- trigonal ordered Hg<sub>0.5</sub>Zn<sub>0.5</sub>Se<sub>0.5</sub>Te<sub>0.5</sub>(11-20) (P3m1), 8.6 Å thin film: LAK VBM depth below vacuum 5.65 eV
- wurtzite gallium(III) antimonide(11-20), 8.5 Å thin film: r²SCAN VBM depth below vacuum 5.00 eV [expt.: GaSb (F-43m): ionisation energy = 4.76 eV]
- rhombohedral ordered Cd<sub>0.8</sub>Hg<sub>0.2</sub>S<sub>0.2</sub>Se<sub>0.8</sub>(11-20) (R3m), 8.6 Å thin film: GGA-PBEsol VBM depth below vacuum 5.65 eV
- orthorhombic barium cerium oxide(0 0 1) (Pnma), 12.4 Å thin film: HSE VBM depth below vacuum 6.09 eV